Task: estimate the GGA-PBEsol result for Ti$_5$Fe$_2$GeC$_5$ (P4/mmm).
Answer: E$_f$ -0.71 eV/atom

Q: What does r²SCAN give for SrCa$_4$Si$_2$ (I4/mmm)?
A: The E$_f$ is -0.45 eV/atom.

Q: What does r²SCAN give for CmNi (Cmcm)?
A: The E$_f$ is -0.32 eV/atom.

Q: What does r2SCAN+rVV10 give for Ti2(CN2)N2 (Immm)?
A: The E$_f$ is -1.11 eV/atom.

Task: estimate the r2SCAN+rVV10 result for Ca5GeP2 (C2/c).
Answer: E$_f$ -1.10 eV/atom

Task: estimate the r²SCAN result for Zr3MoN5 (P21/m).
Answer: E$_f$ -1.48 eV/atom

Task: estimate the r2SCAN+U result for In$_2$CrO$_3$ (P2$_1$/c).
Answer: E$_f$ -1.72 eV/atom

Q: What does r²SCAN give for SrNiAg (P2$_1$/m)?
A: The E$_f$ is -0.13 eV/atom.

Q: What does r²SCAN give for SrSnGeO5 (C2/c)?
A: The E$_f$ is -2.30 eV/atom.

Task: estimate the r²SCAN result for Zn$_2$WO$_5$ (Pc).
Answer: E$_f$ -1.95 eV/atom

Task: estimate the r²SCAN result for BaMnNi$_3$ZnGaGeAs (P4/nmm).
Answer: E$_f$ -0.53 eV/atom

Task: estimate the r2SCAN+U result for Ca3Fe2(SeO3)6 (R-3c).
Answer: E$_f$ -1.70 eV/atom

Task: estimate the r²SCAN result for Zn$_2$MoO$_5$ (Pnma).
Answer: E$_f$ -1.86 eV/atom

Q: What does r²SCAN give for indium (In) (Cmcm)?
A: The E$_f$ is -0.01 eV/atom.

Q: What does r²SCAN give for BaLaSbO$_5$ (Pna2$_1$)?
A: The E$_f$ is -2.71 eV/atom.

Task: estimate the r²SCAN result for cobalt monosilicide (CoSi) (Pnma).
Answer: E$_f$ -0.43 eV/atom
In the lab, CoSi (FeSi type, P213) shows a formation enthalpy of -24 kcal/mol, or -0.52 eV/atom.